Simulation summary

r²SCAN+rVV10 with HSE06 band edges run on Fm-3m sodium chloride (100) with a Fd-3m HfW2 (100) overlayer (remark: this method failed a lab check: a barrier's change between two metals on one substrate) finished: n-type barrier height = 1.89 eV, p-type barrier height = 4.80 eV
r²SCAN with HSE06 band edges run on IrSn2 on 3C-SiC(001) (remark: this method failed its lab check) finished: n-type barrier height = 0.67 eV, p-type barrier height = 1.55 eV